Computed values

Within r2SCAN, ordered Mg<sub>0.2</sub>Zn<sub>0.8</sub>O [I4/m, tetragonal] is found to have a theoretical density of 6.304 g/cm³, a mean NN distance of 2.115 Å, a unit-cell edge length a of 6.732 Å, a lattice parameter c of 4.253 Å and an average nearest-neighbor distance at the 6-coordinate Zn site of 2.132 Å.